trinickel phosphide (Ni₃P), slab model of the (001) surface, about 10 Å thick | DFT (PBEsol) | density of states within about 0.2 eV of the Fermi level 0.610 states/eV per atom
Ta₂Se₃ in P2₁/m, #11 | DFT (r2SCAN) | density of states within about 0.2 eV of the Fermi level 0.405 states/eV per atom
neptunium(IV) chloride (NpCl₄) in I4₁/amd, #141, (110) surface, 11.6 Å film | DFT (PBEsol) (remark: doubtful) | density of states within about 0.2 eV of the Fermi level 1.391 states/eV per atom | spin polarisation near the Fermi level 100 %
UNi2As2 in P4/nmm | DFT (r2SCAN) | density of states within about 0.2 eV of the Fermi level 0.625 states/eV per atom | spin polarisation near the Fermi level 38.14 % | largest spin moment on one atom 2.263 μB
(010) Sr₃NiAu surface in C2/m, #12, 8.2 Å film | DFT (r2SCAN) | density of states within about 0.2 eV of the Fermi level 0.688 states/eV per atom
(010) Mn₂Co₃Si surface in Cmmm, #65, 6.0 Å film | hybrid DFT (HSE06) | density of states within about 0.2 eV of the Fermi level 0.258 states/eV per atom | spin polarisation near the Fermi level 16.01 % | largest spin moment on one atom 3.913 μB
(101̄0) Mg₃Y₂Au₄ surface in P3̄m1, #164, 12.3 Å film | r2SCAN+D3(BJ) (remark: doubtful: the cell's symmetry or starting geometry may have kept it from a lower structure) | density of states within about 0.2 eV of the Fermi level 0.514 states/eV per atom
(100) HfZr₂CN₂ surface in I4/mmm, #139, 9.7 Å film | DFT-LDA | density of states within about 0.2 eV of the Fermi level 0.373 states/eV per atom
metallic rhodium (Rh) in R3̄m, #166, (0001) surface, 4.4 Å film | DFT (r2SCAN) | density of states within about 0.2 eV of the Fermi level 1.693 states/eV per atom
(100) LaRhSb₂ surface in P4/nmm, #129, 13.1 Å film | DFT (r2SCAN) | density of states within about 0.2 eV of the Fermi level 0.621 states/eV per atom
(100) Au₄Ag₃Sn₂ surface in C2/m, #12, 8.7 Å film | DFT (r2SCAN) (remark: doubtful: the cells may differ in a second way, such as a distortion that only some of them made, so their differences needn't come from the stated change) | density of states within about 0.2 eV of the Fermi level 0.240 states/eV per atom
(112̄0) Sc₄NiCu₂Ga surface in R3̄m, #166, 11.4 Å film | DFT (r2SCAN) | density of states within about 0.2 eV of the Fermi level 0.743 states/eV per atom